Simulation summary

When interstitial Ag in β-Al2TiO5 [Cmcm] is calculated with r2SCAN, the Ag binding energy (one added atom) is -3.48 eV, the relaxation volume of one Ag interstitial is 8.6 Å^3 and the net cell magnetic moment change ΔM for one added Ag atom is 0.99 Bohr magnetons. We ran r2SCAN on silver at an interstitial site in Mg₃MoO₆ [R3] (remark: with one Mg atom pushed out of its site) and found that its Ag binding energy (one added atom) is -3.46 eV and its relaxation volume of one Ag interstitial is 17.7 Å^3. We ran r2SCAN on silver at an interstitial site in Hf₄AuC₂N [R-3m] and found that its Ag binding energy (one added atom) is -1.64 eV, its relaxation volume of one Ag interstitial is 15.2 Å^3 and its net cell magnetic moment change ΔM for one added Ag atom is 0.00 Bohr magnetons. We ran r²SCAN+rVV10 on silver at an interstitial site in Cd₃BeSe₄ [P-43m] (remark: in a cell of 16 atoms, may include the filling of a band) and found that its Ag binding energy (one added atom) is -2.07 eV. When silver at an interstitial site in CuGe₁₂Si₁₆P₃ [P1] is calculated with r2SCAN (remark: may include the filling of a band, with the framework broken), the Ag binding energy (one added atom) is -2.24 eV. We ran r²SCAN+U on silver at an interstitial site in Ba₂NiUO₆ [Fm-3m] and found that its Ag binding energy (one added atom) is -4.21 eV, its relaxation volume of one Ag interstitial is 24.5 Å^3 and its net cell magnetic moment change ΔM for one added Ag atom is 1 Bohr magnetons. When silver at an interstitial site in InGa₇Sb₈ [F-43m] is calculated with r²SCAN+rVV10, the Ag binding energy (one added atom) is -1.72 eV, the relaxation volume of one Ag interstitial is 26.2 Å^3 and the net cell magnetic moment change ΔM for one added Ag atom is 0.00 Bohr magnetons. When silver at an interstitial site in Hg₃ZnSe₄ [I-42m] is calculated with r²SCAN+rVV10, the Ag binding energy (one added atom) is -1.22 eV, the relaxation volume of one Ag interstitial is 18.1 Å^3 and the net cell magnetic moment change ΔM for one added Ag atom is 0.00 Bohr magnetons. We ran r2SCAN on silver at an interstitial site in rock-salt CdS (remark: may include the filling of a band) and found that its Ag binding energy (one added atom) is -1.47 eV. We ran r2SCAN on silver at an interstitial site in Sr₂ZnGe₂O₇ melilite and found that its Ag binding energy (one added atom) is -3.02 eV, its relaxation volume of one Ag interstitial is 13.9 Å^3 and its net cell magnetic moment change ΔM for one added Ag atom is 0.00 Bohr magnetons. When silver at an interstitial site in In₂AsP [P-4m2] is calculated with r²SCAN+rVV10 (remark: sensitive to the k-mesh, may include the filling of a band), the Ag binding energy (one added atom) is -2.06 eV. We ran r2SCAN on silver at an interstitial site in BaAl₂Si₂O₈ [C2/c] and found that its Ag binding energy (one added atom) is -3.44 eV, its relaxation volume of one Ag interstitial is 15.4 Å^3 and its net cell magnetic moment change ΔM for one added Ag atom is 1 Bohr magnetons. We ran r²SCAN+rVV10 on silver at an interstitial site in CdZn₄Te₄Se [Imm2] (remark: may include the filling of a band) and found that its Ag binding energy (one added atom) is -2.32 eV. When silver at an interstitial site in SrGa₂Si₂O₈ feldspar is calculated with r2SCAN, the Ag binding energy (one added atom) is -3.35 eV and the net cell magnetic moment change ΔM for one added Ag atom is 0.00 Bohr magnetons. When interstitial Ag in Ni5Ge2 [P63cm] is calculated with r2SCAN (remark: with one Ni atom pushed out of its site, with the framework broken), the Ag binding energy (one added atom) is -1.45 eV. We ran r2SCAN on silver at an interstitial site in Ruddlesden-Popper Ba₂ZrO₄ (remark: may include the filling of a band) and found that its Ag binding energy (one added atom) is -4.89 eV. When silver at an interstitial site in MgHg₂Cd₂Te₅ [I-4m2] is calculated with r²SCAN+rVV10 (remark: may include the filling of a band), the Ag binding energy (one added atom) is -1.39 eV. When silver at an interstitial site in MgHgSeS [R3m] is calculated with r²SCAN+rVV10 (remark: may include the filling of a band), the Ag binding energy (one added atom) is -1.68 eV.